DFT results

| Compound | Space group | Case | Theory | Remark | Result |
|---|---|---|---|---|---|
| c-Si | - | Au-Na pair (Au_Si–Na_i), charge +1, spin 1/2, about Cs symmetry, nucleus: Si with 4 Si at 2.35 to 2.36 Å, 3.77 Å from the atom with the most spin, mean of 2 alike | DD-PBE0 on HSE06 geometries | the ground state is unsure | net spin on the atom (in its Voronoi cell) 0.031 electrons |
| alpha-cristobalite SiO2 (101) surface carrying 4.9 × 10¹⁴ single silanols/cm² | - | band of the antisymmetric Ir-C stretch of CH bonded to two C and Ir (mixed with the skeletal bend at CH bonded to two C and Ir; rock of CH2 bonded to two C; the higher in wavenumber of 2 such; 2 modes per cell) at the reacting site after the step O-H* + Ir(EtCp)(cod) → O-Ir(cod)* + EtCpH (cod = 1,5-cyclooctadiene), 1.6 nm² cell | r2SCAN+rVV10 | such values missed their lab check in r2SCAN+rVV10; the product may have lower forms | harmonic wavenumber of the band's lowest mode 511 cm-1; harmonic wavenumber of the band's highest mode 535 cm-1 |
| antimony cluster (n = 5) on a monolayer MoSe2 support | - | lowest heaped or upright form | r2SCAN+rVV10 | - | shortest Sb-Sb distance within the cluster 2.82 Å; shortest distance to a surface Se atom 3.43 Å; net Bader charge on the cluster 0.16 e; net Hirshfeld spin moment on the cluster 0.8 μB; adhesion energy against the free cluster frozen in this shape (positive if bound) 0.82 eV |
| the aqueous equilibrium [MoO(OH)3(H2O)] + H4SiO4 ⇌ [MoO(H3SiO4)(OH)2(H2O)2] | - | ligand, in any protonation state: silicate | PBE0-D3(BJ)/SMD//B3LYP-D4 with no outer waters | not checked against measurements, and ωB97M-V/SMD's mean absolute error on binding constants is 9.3 log units | log10 of the equilibrium constant at 25 °C -0.3 |
| decomposition of SiH3CH3* to SiH2CH3* + H* over silicon-terminated tetragonal WSi2(112) with preadsorbed fluorine (16.9 atoms/nm²) | - | 1.24 nm² cell | harmonic transition-state theory on rev-vdW-DF2 | this method missed its lab check on clean surfaces' barriers; the surface itself rearranges; the layer rearranges into a lower form than its reference; the layer has a lower arrangement that the search missed; counts from the reactant's rearranged layer; the top may be too high, as its layer is in a higher form than the reactant's; may include a further rebuilding of the surface | log10 of the forward rate constant in s⁻¹ (200 °C) -8.1; log10 of the forward rate constant in s⁻¹ (300 °C) -4.7; log10 of the forward rate constant in s⁻¹ (400 °C) -2.4 |
| adsorbate-free β-Ga2O3(010) | - | adsorbed product of the step Hf(NMe2)4 → Hf(NMe2)3* + NMe2*, coverage 0.73 per nm² | r2SCAN on r2SCAN+rVV10 geometries | the surface is metastable, as it has a lower form; the product may have lower forms | shift of the vacuum level by the adsorbate (relative to the adsorbate-free surface) -1.55 eV |
| wurtzite AlN | No. 186 | Li-vacancy pair (Li_Al–V_N), charge 0, spin 1/2, about Cs symmetry, nucleus: N with 4 Al at 1.85 to 1.91 Å, 1.85 Å from the atom with the most spin, mean of 2 alike, the lower in isotropic coupling's size of 2 such | HSE06 hybrid DFT | - | principal ¹⁴N hyperfine value (smallest in size) 4.02 MHz; principal ¹⁴N hyperfine value (middle in size) 4.09 MHz; principal ¹⁴N hyperfine value (largest in size) 8.51 MHz; core-polarization part of the isotropic ¹⁴N hyperfine coupling -1.28 MHz |
| corundum (Al2O3) | - | Ge-Hf pair (Ge_Al–Hf_Al), charge +1, spin 1/2, about C3 symmetry, nucleus: Al with 6 O at 1.83 to 1.98 Å, 3.4 Å from the atom with the most spin, mean of 3 alike | DD-PBE0 on HSE06 geometries | this charge is never the stable one | quadrupole coupling eQVzz/h of ²⁷Al 2.94 MHz; net spin on the atom (in its Voronoi cell) 0.002 electrons |
| beta-Si3N4 | P63/m | Mg on Si's site next to Ti on Si's site, in its lowest form at each charge | r2SCAN meta-GGA | the supercell may bias an open shell's anisotropy; not checked against measurements | slope of the formation energy with tensile biaxial strain in the (001) plane (charge -1, Fermi level at the valence band top) -363 meV/%; slope of the formation energy with tensile strain under uniaxial stress along [100] (charge -1, Fermi level at the valence band top, minimum over orientations) -128 meV/%; slope of the formation energy with tensile strain under uniaxial stress along [100] (charge -1, Fermi level at the valence band top, maximum over orientations) -84 meV/% |
| nitrided SiO2 on the polar faces of 4H-SiC | - | N atom (bonded to 3 Si at 1.78 to 1.80 Å; 2.8 Å from the defect's centre; 1.0 Å into the 4H-SiC from the interface at the C face (000-1) of 4H-SiC) at interstitial H (charge -1; 0.5 Å into the amorphous SiO2 from the interface at the C face (000-1) of 4H-SiC) in a stack | HSE06 ΔSCF | atoms' shifts narrowly missed their lab check; one small model of the interface; its carriers may lie in a trap of the stack's own; the H stays a proton, with its electrons on the stack's own atoms | core-level N 1s binding-energy shift (relative to the same atom without the defect) -0.63 eV |
| O vacancy decorated with 2 H atoms in the interfacial region of SiO2 on the polar faces of GaN | - | 0.7 Å into the amorphous SiO2 from interface 1, the Ga face, (0001), of GaN against SiO2 | TASK | one site in one model; one charge is only metastable; the passivant doesn't stay bonded at the defect; the same calculation in HSE06 missed its lab check | transition level above valence band of GaN (+4/+2) -0.27 eV; transition level above valence band of GaN (+3/+2) -1.86 eV |
| SiC | P63mc | P on Si's site at the C core of the basal 90° Shockley partial, 4H polytype, Burgers vector 1/3⟨1-100⟩, line along ⟨11-20⟩, glide plane (0001), core structure: glide set, with the single-period reconstruction, one defect per 12.3 Å of line | r2SCAN meta-GGA | not checked against measurements | transition level above the bulk valence band (+1/0, at the core) 1.78 eV; transition level above the bulk valence band (0/-1, at the core) 1.96 eV |
| amorphous Si2N2O with 1.7 NH2, 3.4 OH and 3.4 NH per nm² | - | etch step (*N)(*O)2Si(OH) + H2O(g) → (*N)(*O)Si(OH)2 + *OH (H2O breaking the Si-O back bond), at the Si that starts bonded to O at 1.62, O at 1.63, O at 1.63 and N at 1.71 Å, whose 1.63 Å bond breaks, 1.18 nm² cell | r2SCAN+rVV10 | its edge-sharing tetrahedra may be unusually reactive; one patch of a glass that a learned potential made; one site of one small amorphous model; the surface is metastable, as it has a lower form | zero-point correction to the reaction energy (from the separated reactants to the product) 0.09 eV |
| amorphous 2:1:1 indium-gallium-zinc oxide | - | O atom (bonded to 3 In and 1 Zn; 2.52 Å from the defect) at interstitial H (charge +1; as a hydroxyl; nearest metals Zn at 2.5 Å, In at 2.5 Å, Ga at 2.7 Å, In at 2.7 Å and In at 2.9 Å) | r2SCAN meta-GGA | not checked against measurements; a learned potential made the glass; includes a lasting rearrangement of the glass; without the cell's charged background, about 0.2 eV higher per unit of positive charge; with the core hole its sign may differ | initial-state O 1s binding-energy shift (relative to its element's mean in the defect-free film) -0.08 eV; initial-state O 1s binding-energy shift (relative to the same atom without the defect) 0.31 eV |
| amorphous In-Ga-Zn oxide (In:Ga:Zn = 2:3:1) | - | random O atom, defect-free | r2SCAN with a full core hole | such values missed their lab check; a learned potential made the glass | centroid of the O K-edge absorption (over 528 to 548 eV, with 1 eV broadening, calibrated to ZnO's measured peak, mean over the 3 sites where it's bonded to 2 Ga and 2 Zn) 538.88 eV; centroid of the O K-edge absorption (over 528 to 548 eV, with 1 eV broadening, calibrated to ZnO's measured peak, mean over the 4 sites where it's bonded to 3 Ga) 538.81 eV; centroid of the O K-edge absorption (over 528 to 548 eV, with 1 eV broadening, calibrated to ZnO's measured peak, mean over the 9 sites where it's bonded to 2 In and 1 Ga) 538.51 eV; centroid of the O K-edge absorption (over 528 to 548 eV, with 1 eV broadening, calibrated to ZnO's measured peak, mean over the 3 sites where it's bonded to 2 In and 2 Ga) 538.63 eV; centroid of the O K-edge absorption (over 528 to 548 eV, with 1 eV broadening, calibrated to ZnO's measured peak, mean over the 6 sites where it's bonded to 2 In, 1 Ga and 1 Zn) 538.42 eV; centroid of the O K-edge absorption (over 528 to 548 eV, with 1 eV broadening, calibrated to ZnO's measured peak, mean over the 13 sites where it's bonded to 1 In and 2 Ga) 538.59 eV |
| F_O-doped MgZnO2 (Pmc2_1, 1.56% of O sites, 6.6×10^20 cm^-3) | - | ordered alloy, periodic array of neutral dopants, site beside 2 Mg and 2 Zn, at the undoped r2SCAN lattice, a competing form, moved to the site beside 2 Mg and 2 Zn, site symmetry m | r2SCAN meta-GGA | not checked against measurements | energy relative to the preferred form with site symmetry m 0.03 eV; mean nearest-neighbor distance of F 2.154 Å; shortest nearest-neighbor distance of F 1.992 Å; longest nearest-neighbor distance of F 2.358 Å; displacement of F from the lattice site 0.09 Å |
| monoclinic ZrO2 | - | Cu on the Zr site, net spin 1 μB at charge 0 and 0 μB at charge -1 | DD-r2SCAN | the spin is unsure; a lower electronic state was found; from an extrapolated curve; such barriers missed their lab check, and real ones can be far lower | classical capture barrier from the configuration-coordinate curves (electron capture at charge 0) 2.07 eV |
| the aqueous reaction HF + SiF3(AsH2) → SiF4 + AsH3 | - | undissociated molecules at 1 mol/L in pure water, no explicit solvent | LC-ωPBE-D3(BJ)/SMD//B3LYP-D4 | checked against only a few measurements; the continuum hydrates HF too weakly | Gibbs energy of reaction at 25 °C -84.8 kJ/mol |
| amorphous GeSe2 | - | one N2 molecule, at one cell's bottleneck, centred 2.4 Å from the nearest atom of the undisturbed glass, closest contact N to Se 2.90 Å | PBE0-D3(BJ) on r2SCAN+rVV10 geometries | not checked against measurements; a learned potential made the glass; the top is approximate, as no saddle converged | barrier to permeation (highest point of the easiest path through the glass, relative to the free gas) 0.86 eV |
| zinc cluster (n = 3) on a monolayer WS2 support | - | unreacted with the surface | r2SCAN+rVV10 | this method missed its lab check; the heaped form may be barely stable, or a saddle | energy of the heaped or upright form less the flat-lying form 0.76 eV |
| non-crystalline Ga-Zn oxide of metal composition Ga:Zn = 1:5 | - | O atom (bonded to 4 Zn; 2.76 Å from the defect) at interstitial H (charge -1; as H on metal; nearest metals Zn at 1.7 Å, Ga at 1.8 Å, Zn at 2.2 Å, Zn at 3.0 Å and Zn at 3.1 Å) | HSE06 on r2SCAN geometries | such values missed their lab check; a learned potential made the glass; usually not the lowest form at this charge | quadrupole coupling C_Q of ¹⁷O -2.07 MHz |
| initially bare Al(100), then modified (added F: 0.8 per nm²) | - | recoil ejection of AlF from the surface, kick along the outward normal to the group AlF as a whole with ligands that it shared with its neighbours, which has 8 Al-Al and 1 F-Al bonds to the surface and whose Al lies 1.16 Å below the highest atom, 1.27 nm² cell at 0 K | r2SCAN molecular dynamics | this method missed its lab check on differences between elements' cohesive energies; the threshold for a recoil of one of its atoms alone could be quite different | threshold recoil energy 3.11 eV; ratio of the threshold recoil energy to the frozen-atom removal energy 1.10 |
| HfO2 | No. 29 | N-Y pair (N_O–Y_Hf), charge +2, at a 3-fold site of O, C1 symmetry, atom: the defect's N, with 2 O and 2 Hf as neighbours | r2SCAN meta-GGA | - | on-site force constant (stiffest axis, with all other atoms held) 33.9 eV/Å²; on-site force constant (middle axis, with all other atoms held) 17.4 eV/Å²; on-site force constant (softest axis, with all other atoms held) 15.1 eV/Å² |
| dimerized Si0.5Ge0.5(100)-(2×1) with all dimer atoms singly capped by hydrogen | - | etch step (*Ge)(*Si)(*SiH)GeH + HCl(g) → (*Ge)(*Si)GeHCl + *SiH2 (HCl breaking the Ge-Si dimer bond), at the Ge that starts bonded to H at 1.54, Si at 2.40, Si at 2.46 and Ge at 2.44 Å, whose 2.46 Å bond breaks, 1.22 nm² cell | r2SCAN+rVV10 | not checked against measurements; one random arrangement of the alloy | adsorption energy before reaction (negative if bound) -0.20 eV; reaction energy (from the separated reactants to the product) -0.70 eV |